At the r2SCAN+rVV10 level, CaSn4Te5 in Imm2 shows a formation energy from the elements of -0.60 eV atom⁻¹.
At the r2SCAN+U level, RbTlCr2V6O16 in P1 shows a formation energy from the elements of -2.36 eV atom⁻¹.
According to r2SCAN, vanadium diphosphide in C2/m, monoclinic has a formation energy from the elements of -0.66 eV atom⁻¹.
According to r2SCAN, Nb16Ca12Ba3RbO48 in Fm-3, cubic has a formation energy from the elements of -3.04 eV atom⁻¹.
At the r2SCAN level, Th3CrLu2O12 in P-42m, tetragonal shows a formation energy from the elements of -3.57 eV atom⁻¹.
According to r2SCAN, Sc15ZnN16 in Im-3m, cubic has a formation energy from the elements of -2.00 eV atom⁻¹.
At the r2SCAN level, beryllium dihydride in Ibam, orthorhombic shows a formation energy from the elements of -0.04 eV atom⁻¹. As measured, BeH2 (phase not stated) has a formation enthalpy of -19.3 kJ/mol.
According to r2SCAN, ordered Cs1.5Rb0.5PbSi in I-4c2, tetragonal has a formation energy from the elements of -0.25 eV atom⁻¹.
According to r2SCAN+rVV10, NbTaSiTe4 in P2_1/c, monoclinic has a formation energy from the elements of -0.51 eV atom⁻¹.
According to r2SCAN, Ag2KSbS4 in I222, orthorhombic has a formation energy from the elements of -0.49 eV atom⁻¹.
According to r2SCAN+U+rVV10, tungsten(IV) oxydichloride in Immm, orthorhombic has a formation energy from the elements of -1.38 eV atom⁻¹. In experiments on WOCl2 (phase not stated), the formation enthalpy is -648 kJ/mol (298 K).
According to r2SCAN+rVV10, Cu2BaO4 in Fmmm, orthorhombic has a formation energy from the elements of -1.47 eV atom⁻¹.
According to r2SCAN, magnesium dioxide in I4/mcm, tetragonal has a formation energy from the elements of -1.65 eV atom⁻¹. As measured, MgO2 (Pa-3) has a formation enthalpy of -148.9 kcal/mol (298 K).
According to r2SCAN, Zr3N12Te4 in P4/nbm (no spin) has a formation energy from the elements of 0.14 eV atom⁻¹.
At the r2SCAN level, Ga12ZnK4Sb4P6 in I-43m, cubic shows a formation energy from the elements of -0.41 eV atom⁻¹.
At the r2SCAN level, Rh2Zr2O7 in Fd-3m shows a formation energy from the elements of -2.37 eV atom⁻¹.